Relaxed structures from a DFT study of a free-standing 0.93 nm thick (010) film of RhSi (Pnma); 6 atomic layers

They can include metastable forms, forms that only their symmetry keeps from distorting, and reference structures, such as a clean host or a free molecule. Many lattices were held, and may come from another functional.

A film (12 Rh and 12 Si atoms), relaxed in PBEsol:
24
Lattice="5.5466 0 0 0 6.3818 0 0 0 22.7" pbc="T T F"
Si 4.501 3.423 7.637
Si 1.728 6.149 7.637
Rh 5.478 1.312 7.68
Rh 2.705 1.879 7.68
Si 3.823 0.36 9.022
Si 1.05 2.831 9.022
Rh 2.802 4.501 9.018
Rh 0.029 5.072 9.018
Rh 5.517 1.284 10.611
Rh 2.744 1.907 10.611
Si 4.518 3.542 10.591
Si 1.744 6.031 10.591
Si 3.802 0.351 12.109
Si 1.029 2.84 12.109
Rh 2.803 4.475 12.089
Rh 0.03 5.098 12.089
Rh 5.518 1.31 13.682
Rh 2.745 1.881 13.682
Si 4.497 3.55 13.678
Si 1.724 6.022 13.678
Rh 2.842 4.503 15.02
Rh 0.069 5.07 15.02
Si 3.819 0.232 15.063
Si 1.046 2.959 15.063

A film (12 Rh and 12 Si atoms), relaxed in r2SCAN:
24
Lattice="5.5466 0 0 0 6.3818 0 0 0 22.7" pbc="T T F"
Rh 5.468 1.315 7.628
Rh 2.695 1.876 7.628
Si 4.501 3.427 7.607
Si 1.728 6.145 7.607
Si 3.813 0.37 8.989
Si 1.04 2.821 8.989
Rh 2.792 4.506 8.979
Rh 0.019 5.066 8.979
Rh 5.521 1.287 10.597
Rh 2.748 1.904 10.597
Si 4.525 3.55 10.588
Si 1.752 6.023 10.588
Si 3.795 0.359 12.112
Si 1.021 2.832 12.112
Rh 2.798 4.478 12.103
Rh 0.025 5.095 12.103
Rh 5.528 1.315 13.721
Rh 2.754 1.875 13.721
Si 4.507 3.561 13.711
Si 1.733 6.012 13.711
Si 3.819 0.237 15.093
Si 1.046 2.954 15.093
Rh 2.852 4.506 15.072
Rh 0.078 5.067 15.072
